SnRb2As2 (#72) by r²SCAN+rVV10 shifted to the HSE06 gap → na(589 nm) 2.96, refractive index along the b axis at 589 nm 3.05, n (E ∥ c, λ = 589 nm) 3.28
CaSr4Ge3 (#140) by r2SCAN meta-GGA → N(EF) 0.10 per eV per atom
Sc2Ti2CBi2 (#139) by r2SCAN meta-GGA → magnitude of the Ti quadrupole coupling constant 62.2 MHz, highest-frequency Ti NQR line 13.3 MHz, EFG tensor eigenvalue Vzz for C 0.54 ×10²¹ V/m², EFG asymmetry parameter η at the C site 0.16, EFG tensor eigenvalue Vzz for Bi 3.21 ×10²¹ V/m², EFG asymmetry parameter η at the Bi site 0.31
VCa3I8 (#166) by r²SCAN+U+rVV10 → size of the spin moment per vanadium atom with spin-orbit interaction included 2.73 Bohr magnetons
SrMg4In8 (I4/mmm) by r2SCAN meta-GGA → ε1 at 633 nm -21, imaginary relative permittivity (2nk) at 633 nm 26
ZnCuPtTi (#216) by r2SCAN meta-GGA → unscreened intraband plasma energy 4.08 eV, lowest-energy plasmon 14.21 eV, negative of the ratio of the real to the imaginary part of the permittivity at 633 nm 0.04, solar absorptance αs (opaque) 46 %, visible light transmittance of a 10 nm film 24 %, mean ε2 over 800–2500 nm (interband only, no Drude term) 23
Mo13Ta3 (#38) by r2SCAN meta-GGA → minimum Mo–Mo interatomic distance 2.72 Å, minimum Ta–Mo interatomic distance 2.75 Å
Cu2YNdO4 (#164) by r2SCAN meta-GGA → EFG tensor eigenvalue Vzz for Y 13.6 ×10²¹ V/m², EFG asymmetry parameter η at the Y site 0.00, EFG tensor eigenvalue Vzz for Cu -9.17 ×10²¹ V/m², EFG asymmetry parameter η at the Cu site 0.00, magnitude of the Cu quadrupole coupling constant 48.8 MHz, highest-frequency Cu NQR line 24.4 MHz